Calculated properties

r2SCAN predicts that an O atom (bonded to 1 In and 2 Ga; 2.89 Å from the defect) at an O vacancy holding one H (charge -1; as H on metal; the missing O was bonded to 1 In, 2 Ga and 1 Zn; nearest metals Zn at 1.9 Å, Ga at 1.9 Å, In at 2.5 Å, Ga at 2.9 Å and Ga at 3.1 Å) in InGaZnO4 in the amorphous phase (remark: such values missed their lab check; a learned potential made the glass; it may ionize in a larger cell; metals trap two of the electrons, and in HSE06 such forms are almost never as stable as charge +1; includes a lasting rearrangement of the glass) has a ¹⁷O QCC (C_Q) of 4.84 MHz and a quadrupolar asymmetry of 0.17.
transition-state theory on HSE06-D3(BJ)//r2SCAN+rVV10 predicts that the reaction O-H* + InMe3 → O-InMe2* + CH4 (first ligand exchange) on Ge(100)-(2×1), OH + H on every dimer, non-alternating (all OH on the same side of the dimer row) (surface supercell of 1.28 nm²) (remark: r2SCAN+rVV10 missed its lab check on barriers) has a log10 r (r in s⁻¹ per free site), from the gas phase at 1 Torr and 100 °C of 2.9, a log10 r (r in s⁻¹ per free site), from the gas phase at 1 Torr and 200 °C of 2.2, a log10 r (r in s⁻¹ per free site), from the gas phase at 1 Torr and 300 °C of 1.7, a log10 r (r in s⁻¹ per free site), from the gas phase at 1 Torr and 400 °C of 1.4, a log k (base 10, s⁻¹) referenced to the adsorbed state, T = 100 °C of 2.9 and a log k (base 10, s⁻¹) referenced to the adsorbed state, T = 200 °C of 5.1.
r2SCAN on HSE06 geometries gives yttrium at the hafnium position adjacent to silicon at the hafnium position in monoclinic HfO2 (charge 0, spin 1/2, about C1 symmetry, nucleus: Y with 7 O at 2.14 to 2.77 Å, part of the defect, 4.58 Å from the atom with the most spin) (remark: a lower, rearranged state exists) an integrated spin magnetization in the atom's Voronoi volume of 0.004 electrons.
PBEsol (partly with r2SCAN force constants) + T-matrix and Boltzmann transport gives Br on As's site in zinc-blende InAs in F-43m (charge +2, no free-carrier scattering, 1e20 defects/cm³) (remark: the same calculation in r2SCAN missed its lab check on dopants that give free carriers; the defect's scattering is probably a little low; the host's gap nearly or wholly closes in this functional) a mode-averaged phonon-defect scattering rate at 0.5 THz with only the interatomic force constants (IFCs) perturbed of 0.20 ns⁻¹, a mode-averaged phonon-defect scattering rate at 1 THz with only the interatomic force constants (IFCs) perturbed of 9.6 ns⁻¹, a mode-averaged phonon-defect scattering rate at 1.5 THz with only the interatomic force constants (IFCs) perturbed of 44 ns⁻¹ and a mode-averaged phonon-defect scattering rate at 2 THz with only the interatomic force constants (IFCs) perturbed of 27 ns⁻¹.
LDA predicts that RP-phase Ba4Ti3O10 (stress-free, space group Fmm2, the ideal Ruddlesden-Popper cell's axes a ≤ b, single domain at 0 K and fixed strain) (remark: the same calculation in r2SCAN+rVV10 missed its lab check; functionals disagree over twofold along one direction; the cell is polar, so this may be a frozen ferroelectric's response) has a static k-value in the a direction of 128, a static dielectric tensor component εbb of 128 and a c-axis static dielectric constant of 37.1.
r2SCAN+rVV10 gives a surface Y atom (bonded to 5 O, and to 2 O of the adsorbate; 1.1 Å below the adsorbate-free surface's top heavy atom) beside reacted acetylacetone (enol) (split into C5H7O2 (on Y) and H (on O)) on pristine bixbyite-type Y2O3(111) (coverage = 0.52/nm2) (remark: other products may be lower) a minimum Y–O bond length of 2.23 angstrom, a maximum bond distance r_max(Y–O) of 2.38 angstrom, a d_min(Y_surf–O_ads) of 2.42 angstrom and a d_max(Y–O) to the adsorbate of 2.57 angstrom.
ωB97X-D3(BJ) gives gaseous Pt(CH3CH2O)(CH3)(cod) (cod: 1,5-cyclooctadiene) a dipole moment μ of 4.09 D.
LAK on r2SCAN geometries gives an O atom (neighbours Ga at 1.92 Å (which has 4 O), Zn at 2.04 Å (4 O), Zn at 2.16 Å (5 O), In at 2.25 Å (5 O); 2.76 Å from the defect) at an O vacancy holding one H (charge +1; as H on metal; the missing O was bonded to 2 In and 2 Zn; nearest metals Zn at 1.8 Å, In at 2.2 Å, In at 2.2 Å, Zn at 2.9 Å and Zn at 3.5 Å) in a-InGaZnO (In:Ga:Zn = 5:1:3) (remark: such values missed their lab check; a learned potential made the glass) a ¹⁷O QCC (C_Q) of 2.52 MHz and a quadrupolar asymmetry of 0.49.
LAK on r2SCAN geometries gives an O atom (bonded to 1 In and 2 Ga; 2.60 Å from the defect) at an O vacancy with one H 4.3 Å away (charge -1; as H on metal; the missing O was bonded to 2 In and 1 Ga; the metals nearest to the vacant site are In at 1.8 Å, In at 2.0 Å, In at 2.2 Å, In at 2.3 Å and In at 3.8 Å) in amorphous In-Ga oxide (In:Ga = 2:1) (remark: such values missed their lab check; a learned potential made the glass; it may ionize in a larger cell; metals trap two of the electrons, and in HSE06 such forms are almost never as stable as charge +1) a ¹⁷O QCC (C_Q) of 5.19 MHz.
r2SCAN ΔSCF on r2SCAN+rVV10 geometries gives a Ru atom (in a molecule with no bond to the surface; bonded to 10 C) of intact adsorbed RuCp2 on hydroxylated α-Al2O3(0001) surface with 15.3 bridging OH groups per nm² (coverage = 0.73/nm2) (remark: its lab check passed, but had no case like this; its calibration, in a metal, may not carry over; less sure for a transition metal in a compound) an EB(Ru 3d5/2) (adsorbate-free surface E_vac = 0, calibrated to one experimental line) of 284.94 eV.
LDA gives a (111) superlattice of rock-salt SrO and BaO (3 and 1 cation planes in turn, stress-free, space group R-3m, pseudocubic axes a ≤ b ≤ c, single domain at 0 K and fixed strain) (remark: not checked against measurements) an average static permittivity ⟨εs⟩ of 25.5, a zero-frequency relative permittivity along the layer normal of 24.0, a static k-value in the a direction of 25.5, a static dielectric tensor component εbb of 25.5 and a c-axis static dielectric constant of 25.5.
RPBE on rescaled r2SCAN geometries gives a freestanding 1.14-nm-thick (110)-oriented thin film of cubic Cu in Fm-3m (9 atomic layers thick, top surface covered by an ordered nitrogen overlayer at 5.5 atoms nm⁻²) a density of states at the Fermi energy per conductor atom of 0.404 states/(eV atom).